DFT results

| crystal | system | functional | remark | result |
|---|---|---|---|---|
| N(CH3)2* + NH3* → HN(CH3)2* + NH2* on Mo(111) | - | optB88-vdW//rev-vdW-DF2 | not checked against measurements | ΔE of reaction with adsorbates at infinite separation -0.11 eV |
| second transition state of Sc-O bond breaking during aqueous etching of Sc2O3 with HCl (modeled by the Sc(OH)F(H2O)-OSc(OH)2(H2O) cluster) | 3 further explicit waters, etchant at 1 mol/L, its parts already together, a path on which the metal first binds the new group; at this point: 2 H transfers | B3LYP-D4/C-PCM | - | Sc-O bond distance (bond to the leaving group) 2.371 Å; magnitude of the imaginary frequency ν‡ 764 cm-1 |
| gas-phase reaction SeEt2 → SeHEt + C2H4 | - | PBE0-D3(BJ) | not checked against measurements | enthalpy of activation at 298 K (one step) 246.2 kJ mol⁻¹; one-step entropy change on activation at 298 K and 1 bar 12 J/(mol K) |
| gas-phase dissociative electron attachment e⁻ + GeHEt3 → GeHEt2 + C2H5⁻ | - | r2SCAN-D4//ωB97X-D3(BJ) | not checked against measurements | 0 K thermochemical threshold energy 3.37 eV |
| the gas-phase reaction [GaMeCl2]2 → 2 GaMeCl2 | - | r2SCAN-D4//PBE0-D3(BJ) | - | dissociation enthalpy at 298 K 104.0 kJ mol⁻¹ |
| gaseous Mo(OMe)3⁻ | triplet, anion of: trimethoxomolybdenum | B2GP-PLYP-D3(BJ)//ωB97X-D3(BJ) | the singlet is spin-contaminated, so the true gap is probably about twice this | S–T gap E_singlet − E_triplet (without ZPVE) 0.43 eV |
| NH(ads) on CoSi2(111) (Si-term., 5.4 SiCl/nm² preadsorbed) | surface cell area 1.12 nm² | rev-vdW-DF2 | - | closest N(ads)–Si(surf) contact 1.89 Å; closest N(ads)–Co(surf) contact 2.03 Å; d_N–H of the adsorbed species 1.03 Å |
| free pair of neutral potassium and iodine atoms | lowest state found, head-on (180° c.m. scattering), c.m. energies | scalar-relativistic Hartree-Fock | not checked against measurements | apsis of the collision at 1 eV 2.264 Å; apsis of the collision at 3 eV 2.137 Å; apsis of the collision at 10 eV 1.881 Å; apsis of the collision at 30 eV 1.544 Å; apsis of the collision at 100 eV 1.184 Å; apsis of the collision at 300 eV 0.875 Å |
| the gas-phase dissociative ionization e⁻ + FeF2(CO)2 → FeF2(CO) + CO⁺ + 2 e⁻ | - | PBE0-D3(BJ)//ωB97X-D3(BJ) | not checked against measurements | 0 K thermochemical threshold energy 14.51 eV |
| the gas-phase reaction HfCl4 + NH3 → HfCl3(NH2) + HCl | - | CCSD(T)//PBE0-D3(BJ) | not checked against measurements | ΔH_298K for the reaction 74.0 kJ mol⁻¹ |
| clean Si(100)-p(2×2) with buckled dimers | C atom (bonded to 3 H and Pt; C-Pt 2.03 Å; one of 2 alike) of intact adsorbed Pt(MeCp)Me3, at a coverage of 0.85/nm² | PBEsol ΔSCF on r2SCAN+rVV10 geometries | not checked against measurements; partly dissociated, with a bond stretched by over 18%; at best metastable, as a reacted form is lower; less sure, as electrons probably drifted into a level that the hole pulls down | core-level C 1s binding-energy shift (relative to C bonded to 3 H and Pt in gaseous Pt(MeCp)Me3) 0.07 eV |
| uncovered Mo(110) compared with hydroxyl-covered monoclinic ZrO2(-111), bridging OH density 4.5 nm⁻² | initial uptake of MoO2Cl2 after the inhibitor acetylacetone (enol) (100 Pa; a full layer wherever it stays), precursor pressure at the surface 10 Pa | transition-state theory on r2SCAN+rVV10 (no better than guessing on published processes) | this method missed its lab check on sticking probabilities; first steps on ideal surfaces, not a film's selectivity; the limits are for a further step that takes 1 s or no time; this approach missed its lab check on selectivity; uptake on Mo(110) is rough; uptake on ZrO2 may be too low | lower bound on the uptake rate on Mo(110) relative to that on ZrO2 at 550 °C, as log10 2.0; orders of magnitude by which uptake on Mo(110) is faster than on ZrO2 at 550 °C, upper limit 4.5 |